Computed values

Within transition-state theory on HSE06//r2SCAN+rVV10 with r2SCAN+rVV10's prefactor, a single W adatom on Cl-terminated Si(111) (one Cl per surface Si atom) (remark: the same calculation in r2SCAN+rVV10 missed its lab check on barriers; assumes that the spin changes freely along the path) is found to have a surface-diffusion hop rate per path, lowest-barrier direction, 25 °C of 5.6e-21 s⁻¹, a surface-diffusion hop rate per path, lowest-barrier direction, 100 °C of 2.3e-14 s⁻¹, a surface-diffusion hop rate per path, lowest-barrier direction, 250 °C of 8.4e-07 s⁻¹ and a surface-diffusion hop rate per path, lowest-barrier direction, 400 °C of 0.013 s⁻¹. Within RPBE, the WC(21-33) twin GB (WC prototype) (remark: not checked against measurements) is found to have a γGB of 3.561 J/m².